Computed values

monoclinic Sc2BaSi3O10 (P2_1/m), Si(Sc) by r2SCAN with HSE06 band edges (remark: further charges may be stable) → zero phonon line (hole capture at charge -1) 4.64 eV, relaxation energy (hole capture at charge -1) 1.77 eV, mean phonon energy (hole capture at charge -1) 65 meV, classical barrier to nonradiative capture (hole capture at charge -1) 1.16 eV, emission peak if radiative (hole capture at charge -1) 2.86 eV, emission width at 300 K (hole capture at charge -1) 0.87 eV